Computed values

Formula & Symmetry & Method & Bulk elastic modulus [GPa] \\
\hline
rhombohedral MoZnGa3 & R-3m & r²SCAN & 88 \\
full-Heusler Ru$_2$ZrSn & - & r²SCAN & 209 \\
HgGa$_2$Te$_2$ & No. 166 & r2SCAN+D4 & 23 \\
Ba3LaRuO6 & R-3c & r²SCAN & 103 \\
ThVN$_3$ & No. 15 & r²SCAN & 136 \\
Li$_2$BC$_9$ & No. 38 & r²SCAN & 155 \\
L10 CoPt & No. 123 & r²SCAN & 230 \\
NiRu$_2$Te$_6$ & No. 147 & r²SCAN & 89 \\
Hg3In6P5S4 & I-4m2 & GGA-PBEsol & 60 \\
NdIrTe & F-43m & r2SCAN+rVV10 & 111 \\
NaBaH$_2$F & No. 62 & r²SCAN & 25 \\
YAgCu$_4$O$_8$ & No. 82 & r²SCAN & 147 \\
CoSnTa2O8 & P-421m & r2SCAN+U & 210 \\
ordered GaGe$_{0.75}$Si$_{0.25}$Se & No. 166 & r2SCAN+D4 & 37 \\
MgZn$_2$O$_3$ & No. 44 & r²SCAN & 141 \\
CdP2 & P43212 & r2SCAN+rVV10 & 67 \\
W4SiTe8 & F-43m & r2SCAN+rVV10 & 78 \\
DyCuAl & No. 189 & r²SCAN & 90 \\
AuInAl & R-3m & r²SCAN & 95 \\
Li$_5$Sc$_4$TiIr$_4$InSn$_5$ & No. 82 & r²SCAN & 111 \\
GeSiP2 & R3m & r²SCAN & 31 \\
K$_5$Ni$_2$O$_4$F & No. 139 & r2SCAN+U & 34 \\
BSO$_4$F & No. 146 & r²SCAN & 29 \\
ScTi$_2$B$_6$ & No. 191 & r²SCAN & 237 \\
Li$_4$PbBi$_3$ & No. 139 & GGA-PBEsol & 38 \\
RuCu2Al4 & R-3m & GGA-PBEsol & 132 \\
Ba$_3$SrGa$_4$Al$_2$O$_{12}$Te & No. 8 & r²SCAN & 79 \\
CaPb$_5$ & No. 164 & r²SCAN & 43 \\
Te$_2$Se$_4$ & No. 2 & r2SCAN+rVV10 & 16 \\
CaAg$_2$S$_2$ & No. 164 & r²SCAN & 66 \\
LiMgHf & No. 129 & r²SCAN & 39 \\
SrAl$_2$C$_2$ & No. 164 & r²SCAN & 122 \\